Calculated properties

Task: estimate the r2SCAN meta-GGA result for the (10-10) surface of wurtzite InP (P63mc) (remark: on (10−10), nearest to In and P).
Answer: energy of CH4's fragments side by side in r2SCAN 1.32 eV

Task: estimate the r2SCAN meta-GGA result for tetragonal NdIr4B4 (100) (P42/n, tetragonal) (remark: on (100), nearest to Ir).
Answer: energy of CH4's fragments side by side in r2SCAN 0.00 eV

Q: What does r2SCAN meta-GGA give for the (010) surface of Zn2TiON2 (Cmc21) (remark: on (010), C next to Ti, H to O)?
A: The energy of CH4's fragments side by side in r2SCAN is -0.23 eV.

Task: estimate the r2SCAN meta-GGA result for tetragonal LuIr2B2 (001) (I4/mmm, tetragonal) (remark: on the Lu side of (001), nearest to B and Lu).
Answer: energy of CH4's fragments side by side in r2SCAN -0.61 eV

Task: estimate the r2SCAN meta-GGA result for the (0001) surface of Sc5Pt3 (P63/mcm) (remark: on (0001), C next to Sc, H to Pt).
Answer: energy of CH4's fragments side by side in r2SCAN -0.29 eV

Q: What does r2SCAN meta-GGA give for orthorhombic TbPtGe (101) (Pnma, orthorhombic) (remark: on (101), nearest to Pt and Tb)?
A: The energy of CH4's fragments side by side in r2SCAN is 0.08 eV.

Q: What does r2SCAN meta-GGA give for orthorhombic ThSi (010) (Cmcm, orthorhombic) (remark: on (010), next to Th)?
A: The energy of CH4's fragments side by side in r2SCAN is -0.73 eV.

Task: estimate the r2SCAN meta-GGA result for the (210) surface of TaNbSi (Pnma) (remark: on (210), next to Nb and Ta).
Answer: energy of CH4's fragments side by side in r2SCAN -1.41 eV